Calculated properties

* amorphous InGaZnO4, Zn atom (bonded to 4 O; 2.95 Å from the defect) at interstitial H (charge -1; as a hydroxyl; nearest metals Ga at 2.5 Å, In at 2.7 Å, In at 2.9 Å, In at 2.9 Å and Zn at 3.0 Å): DFT (r2SCAN) (remark: not checked against measurements; a learned potential made the glass; it may ionize in a larger cell; metals trap two of the electrons, and in HSE06 such forms are almost never as stable as charge +1; includes a lasting rearrangement of the glass; without the cell's charged background, about 0.2 eV higher per unit of positive charge; with the core hole its sign may differ) Zn 1s binding energy shift in the initial-state approximation, relative to the Zn mean in the pristine film 0.03 eV, initial-state Zn 1s core-level binding energy shift relative to the same atom in the defect-free structure 0.02 eV